Simulation summary

We ran hybrid DFT (HSE06) on B13C3N12 in P-3m1 and found that its calculated direct band gap is 2.21 eV.